In at the Hf position in polar orthorhombic hafnium oxide (space group Pca21) (charge -2, spin 1/2, about C1 symmetry, nucleus: O with 3 Hf at 2.09 to 2.20 Å and 1 In at 2.41 Å, 2.41 Å from the atom with the most spin) was studied in r2SCAN on HSE06 geometries (remark: this charge is never the stable one; the electron may be partly the host's own; in a test radical the isotropic part was over 25% off the all-electron value), where its isotropic ¹⁷O HFCC equals -39.2 MHz and its ¹⁷O anisotropic hfi parameter (A∥ − a)/2 equals -2.69 MHz.